Compound; Space group; Case; Theory; Remark; Surface energy [J/m2]
InNbBr6; P312, no. 149; (2-1-12) surface; r²SCAN+rVV10; -; 0.17
Pt2GeP2S; P21, no. 4; (001) surface; DFT (r2SCAN); -; 1.11
HgAl2SnP4; I-4, no. 82; (102) surface; DFT (r2SCAN); -; 0.82
Ge3SiO8; P32; (0001) surface; DFT (r2SCAN); -; 1.22
PON; P41; (100) surface; DFT (r2SCAN); -; 1.37
ordered In0.25Ga0.75S; P21/m, no. 11; (10-1) surface; r²SCAN+rVV10; may be polar; 0.47
BiTa7O19; P-6c2, no. 188; (10-10) surface; DFT (r2SCAN); -; 1.13
CoAlSi6; R-3; (02-21) surface, no spin; DFT (r2SCAN); -; 1.21
Ba2Pb; P63/mmc, no. 194; (11-22) surface; DFT (r2SCAN); perhaps lowered by a distortion; 0.46
Na2BaO; I4/mmm; (001) surface; DFT (r2SCAN); -; 0.22
ZrNb8; P-31m, no. 162; (10-10) surface; DFT (r2SCAN); -; 2.04
BaMg2N2; P-3m1; (10-10) surface; DFT (r2SCAN); -; 0.78
PbCd2TiO6; R3, no. 146; (01-12) surface; DFT (r2SCAN); -; 1.00
CaY3O2N2; P4/mmm; (001) surface; DFT (r2SCAN); -; 1.06
(C2H6)(CH4)(HCl)2(PBrF2); P1, no. 1; (210) surface; r²SCAN+rVV10; perhaps lowered by a distortion; 0.07
D024 ZrPt3; P63/mmc, no. 194; (10-11) surface; r²SCAN+rVV10; -; 2.58
ordered Na1.5Li0.5Mg2AlP3O12; C2, no. 5; (011) surface; DFT (r2SCAN); -; 1.07
MgTaN2; R-3m, no. 166; (10-14) surface; DFT (r2SCAN); -; 1.14
MnCo3; Cmmm, no. 65; (021) surface; DFT (r2SCAN); -; 2.63
Sr2MnWO6; P21/c, no. 14; (11-2) surface; DFT (r2SCAN); -; 1.08
Hg2GeSe4; I-42m, no. 121; (110) surface; r²SCAN+rVV10; -; 0.41
ScTaBe7; R-3m; (10-11) surface; DFT (r2SCAN); -; 2.55
Nb5TcNi2B6; Cm, no. 8; (10-1) surface, no spin; DFT (r2SCAN); -; 3.00
PbZnO2; Pbca, no. 61; (100) surface; DFT (r2SCAN); -; 0.52